transition-state theory on ωB97M-V//r2SCAN+rVV10 run on amorphous Si3N4 surface with 4.3 NH2 nm⁻² and 4.3 NH nm⁻², reaction N-H* + HfCp(NMe2)3 → N-Hf(C5H5)(NMe2)2* + HNMe2 (HfCp(NMe2)3 = (cyclopentadienyl)tris(dimethylamido)hafnium) at a full inhibitor layer of 1,2,4-triazole (bound by triazole + NH2* → C2H2N3* + NH3; 3.4 per nm²), less one molecule per cell,, surface cell area 1.16 nm², p = 10 Pa (remark: not checked against measurements; a lower path may exist; an unconfirmed saddle; its edge-sharing tetrahedra may be unusually reactive; one patch of a glass that a learned potential made; the slab has a lower form; with estimated vibrations) finished: Arrhenius activation energy of the surface reaction starting from the adsorbed state at 250 °C = 1.37 eV, base-10 logarithm of the unimolecular rate constant from the adsorbed state in s⁻¹ at 250 °C = -3.6, log10 of the reverse rate constant in s⁻¹ at 250 °C = 10.6, base-10 logarithm of the reactive sticking coefficient, 250 °C = -11.2
transition-state theory on rev-vdW-DF2//r2SCAN+rVV10 run on clean Mo(110), reaction C6H6N* + H2 → aniline + H* at a full inhibitor layer of aniline (bound by aniline → C6H6N* + ½ H2; 2.6 per nm²), surface cell area 1.54 nm², p = 10 Pa (remark: r2SCAN+rVV10 missed its lab check on layers' densities and losses; a higher saddle may lie on the way) finished: Arrhenius activation energy of the surface reaction starting from the adsorbed state at 250 °C = 1.15 eV, base-10 logarithm of the unimolecular rate constant from the adsorbed state in s⁻¹ at 250 °C = -1.5, log10 of the reverse rate constant in s⁻¹ at 250 °C = 2.7, base-10 logarithm of the reactive sticking coefficient, 250 °C = -19.4
transition-state theory on r2SCAN+rVV10 run on a-Al2O3 with an OH site density of 7.2 sites/nm², reaction [C8H17S]* + Mo(CO)6 → [C8H17S]Mo(CO)5* + CO at a full inhibitor layer of 1-octanethiol (bound by OctSH + OH* → C8H17S* + H2O; 4.5 per nm²), less one molecule per cell,, surface cell area 1.11 nm², p = 10 Pa (remark: not checked against measurements; an unconfirmed saddle; one patch of a glass that a learned potential made; the slab has a lower form; with estimated vibrations) finished: Arrhenius activation energy of the surface reaction starting from the adsorbed state at 250 °C = 2.52 eV, log10(A / s⁻¹) for the reaction from the adsorbed state at 250 °C = 12.3, base-10 logarithm of the unimolecular rate constant from the adsorbed state in s⁻¹ at 250 °C = -12.0, log10 of the reverse rate constant in s⁻¹ at 250 °C = 0.2, base-10 logarithm of the reactive sticking coefficient, 250 °C = -24.9
transition-state theory on rev-vdW-DF2//r2SCAN+rVV10 run on amorphous SiO2 with 4.1 OH per nm², reaction O-H* + Ru(acac)2(CO)2 → O-Ru(acac)(CO)2* + Hacac (Ru(acac)2(CO)2 = bis(acetylacetonato)dicarbonylruthenium), 1.45 nm² cell, gas at 10 Pa (remark: this method missed its lab check on sticking probabilities; an approximate top, which may be no true saddle; crowded by its periodic images; one patch of a glass that a learned potential made; the saddle may be that of another motion; the slab has a lower form) finished: Arrhenius activation energy of the surface reaction starting from the adsorbed state at 250 °C = 1.03 eV, base-10 logarithm of the unimolecular rate constant from the adsorbed state in s⁻¹ at 250 °C = 2.6, log10 of the reverse rate constant in s⁻¹ at 250 °C = 7.3, log10 of the gross forward rate per site in s⁻¹ at 250 °C, not corrected for the reverse reaction = -3.0
transition-state theory on optB88-vdW//r2SCAN+rVV10 run on bare TiN(100), reaction InMe3 → C3H8In* + H* (by C-H scission, on the surface's metal atoms; InMe3 = trimethylindium), 1.16 nm² cell, gas at 10 Pa (remark: r2SCAN+rVV10 missed its lab check on sticking probabilities; with estimated vibrations) finished: Arrhenius activation energy of the surface reaction starting from the adsorbed state at 250 °C = 1.66 eV, base-10 logarithm of the unimolecular rate constant from the adsorbed state in s⁻¹ at 250 °C = -3.6, log10 of the reverse rate constant in s⁻¹ at 250 °C = 5.6, base-10 logarithm of the reactive sticking coefficient, 250 °C = -10.5
transition-state theory on r2SCAN+rVV10 run on amorphous HfO2 with 6.7 OH per nm², reaction O-H* + HfCp(NMe2)3 → O-Hf(C5H5)(NMe2)2* + HNMe2 (HfCp(NMe2)3 = (cyclopentadienyl)tris(dimethylamido)hafnium) at a full inhibitor layer of 3-hexyne (bound by hexyne + H* → C6H11*; 2.5 per nm²), 1.19 nm² cell, gas at 10 Pa (remark: not checked against measurements; a surface atom is drawn up, over an unknown barrier; an unconfirmed saddle; one patch of a glass that a learned potential made; with estimated vibrations) finished: Arrhenius activation energy of the surface reaction starting from the adsorbed state at 250 °C = 2.07 eV, log10(A / s⁻¹) for the reaction from the adsorbed state at 250 °C = 8.1, base-10 logarithm of the unimolecular rate constant from the adsorbed state in s⁻¹ at 250 °C = -11.9, log10 of the reverse rate constant in s⁻¹ at 250 °C = 6.8, base-10 logarithm of the reactive sticking coefficient, 250 °C = -24.7
transition-state theory on rev-vdW-DF2//r2SCAN+rVV10 run on hydroxylated monoclinic ZrO2(-111), with 4.5 bridging OH per nm², reaction O-H* + Ru(EtCp)2 → O-Ru(EtCp)* + EtCpH (Ru(EtCp)2 = bis(ethylcyclopentadienyl)ruthenium) at a full inhibitor layer of trimethoxy(propyl)silane (bound by Si(nPr)(OMe)3 + H* → SiC5H13O2* + CH4O; 2.3 per nm²), 1.33 nm² cell, gas at 10 Pa (remark: not checked against measurements; from a constrained structure, not a true saddle; with estimated vibrations) finished: Arrhenius activation energy of the surface reaction starting from the adsorbed state at 250 °C = 4.80 eV, base-10 logarithm of the unimolecular rate constant from the adsorbed state in s⁻¹ at 250 °C = -33.7, base-10 logarithm of the reactive sticking coefficient, 250 °C = -47.6
transition-state theory on optB88-vdW//r2SCAN+rVV10 run on bare Cu(111), reaction HfCp(NMe2)3 → C11H22HfN3* + H* (by C-H scission; HfCp(NMe2)3 = (cyclopentadienyl)tris(dimethylamido)hafnium) at a full inhibitor layer of benzotriazole (bound by benzotriazole → C6H4N3* + ½ H2; 4.7 per nm²), less one molecule per cell,, 1.48 nm² cell, gas at 10 Pa (remark: not checked against measurements; the inhibitors move aside, over an unknown barrier; with estimated vibrations) finished: Arrhenius activation energy of the surface reaction starting from the adsorbed state at 250 °C = 2.20 eV, base-10 logarithm of the unimolecular rate constant from the adsorbed state in s⁻¹ at 250 °C = -8.4, base-10 logarithm of the reactive sticking coefficient, 250 °C = -18.5
transition-state theory on r2SCAN+rVV10 run on clean Ru(0001), reaction AlMe3 → C3H8Al* + H* (by C-H scission; AlMe3 = trimethylaluminium), surface cell area 1.01 nm², p = 10 Pa (remark: this method missed its lab check on sticking probabilities; a lower path may exist; with estimated vibrations) finished: Arrhenius activation energy of the surface reaction starting from the adsorbed state at 250 °C = 0.50 eV, log10(A / s⁻¹) for the reaction from the adsorbed state at 250 °C = 13.8, base-10 logarithm of the unimolecular rate constant from the adsorbed state in s⁻¹ at 250 °C = 9.0, base-10 logarithm of the reactive sticking coefficient, 250 °C = 0.0
transition-state theory on rev-vdW-DF2//r2SCAN+rVV10 run on clean W(110), reaction C3H9Si* + H2O → C3H10OSi + H* at a full inhibitor layer of chlorotrimethylsilane (bound by SiMe3Cl → SiC3H9* + Cl*; 2.0 per nm²), surface cell area 1.48 nm², p = 10 Pa (remark: r2SCAN+rVV10 missed its lab check on layers' densities and losses; a higher saddle may lie on the way; includes a rearrangement of the surface; with estimated vibrations) finished: Arrhenius activation energy of the surface reaction starting from the adsorbed state at 250 °C = 0.52 eV, base-10 logarithm of the unimolecular rate constant from the adsorbed state in s⁻¹ at 250 °C = 7.8
transition-state theory on optB88-vdW//r2SCAN+rVV10 run on NiAl (110), bare, reaction aniline → NHPh* + H* (by N-H scission), surface cell area 0.92 nm², p = 10 Pa (remark: r2SCAN+rVV10 missed its lab check on sticking probabilities) finished: Arrhenius activation energy of the surface reaction starting from the adsorbed state at 250 °C = 0.87 eV, base-10 logarithm of the unimolecular rate constant from the adsorbed state in s⁻¹ at 250 °C = 4.7, log10 of the reverse rate constant in s⁻¹ at 250 °C = 6.2, base-10 logarithm of the reactive sticking coefficient, 250 °C = -3.6
transition-state theory on HSE06-D3(BJ)//r2SCAN+rVV10 run on Cu2O(100) with a bridging OH density of 5.6 nm⁻², as a model of the native oxide on Cu, reaction Ru(cymene)(chd) → Ru(cymene)* + chd (with one of the surface's OH pulled off it and onto the Ru in the product's settled form; Ru(cymene)(chd) = (1,3-cyclohexadiene)(p-cymene)ruthenium), surface cell area 1.43 nm², p = 10 Pa (remark: r2SCAN+rVV10 missed its lab check on sticking probabilities; a higher saddle may lie on the way; a lower path may exist; crowded by its periodic images; the saddle may be that of another motion; with estimated vibrations) finished: Arrhenius activation energy of the surface reaction starting from the adsorbed state at 250 °C = 2.63 eV, base-10 logarithm of the unimolecular rate constant from the adsorbed state in s⁻¹ at 250 °C = -14.1